Calculated properties

| Crystal | Symmetry | System | Functional | Remark | Result |
|---|---|---|---|---|---|
| trigonal Cd3Mg3STe5 | P3m1, no. 156 | neutral Cd-site vacancy (next to 3 S and 1 Te), 48-atom supercell, referenced to the pure elements | PBEsol | doubtful | defect formation enthalpy ΔH_f 3.10 eV |
| tetragonal tungsten digermanide (WGe2) | I4/mmm, no. 139 | (101) facet, thickness t = 6.1 Å | PBEsol | - | calculated band-gap energy 0.00 eV |
| monoclinic Zr-Ru compound Zr5Ru | C2/m, no. 12 | - | HSE06 | - | density of electronic states g(E) within roughly 0.4 eV on either side of the Fermi level 0.839 states/eV per atom |
| YbCu2 | P63/mmc | neutral Cu vacancy (site 1 of 2), 36-atom cell, Yb-rich | PET-OMat-S (machine-learned potential) | - | defect formation enthalpy ΔH_f 1.05 eV |
| RbNaTlBi | R3m | (11-20) surface, 7.9 Å film | r²SCAN | - | electron affinity χ 2.54 eV |
| hexagonal Ba-Sr-In-Al compound BaSr4InAl5 | P-6m2, no. 187 | Sn-for-Al substitution (3-fold site), on 1 of 20 sublattice sites | LDA | doubtful: it includes the strain energy of another functional's geometry | ΔE_sub -0.89 eV |
| hexagonal zirconium lead arsenide Zr5Pb3As | P63/mcm, no. 193 | neutral Pb-site vacancy, 36 atoms/cell | r²SCAN | - | density of electronic states g(E) within roughly 0.4 eV on either side of the Fermi level 0.600 states/eV per atom |
| AgAl8 | I4/mmm | (110) surface, 12.1 Å film | HSE06 | doubtful | density of electronic states g(E) within roughly 0.2 eV on either side of the Fermi level 0.304 states/eV per atom |
| trigonal rubidium sodium rhodium bromide Rb2NaRhBr6 | P-3m1, no. 164 | (10-10) facet, thickness t = 12.7 Å | PBEsol | - | electron affinity χ 3.63 eV |
| tetragonal PdTeI | P42/mmc, no. 131 | S-for-Te substitution, on 1 of 8 sublattice sites | r²SCAN+SOC | doubtful | density of electronic states g(E) within roughly 0.4 eV on either side of the Fermi level 0.409 states/eV per atom |
| hexagonal iron diboride (FeB2) | P63/mmc, no. 194 | (10-10) facet, thickness t = 4.8 Å | PBEsol+SOC | - | net magnetic moment μ 0.19 μB per atom |
| trigonal ScBN2 | P3m1, no. 156 | - | MACE-MPA-0 (machine-learned potential) | - | formation energy per atom -0.81 eV per atom |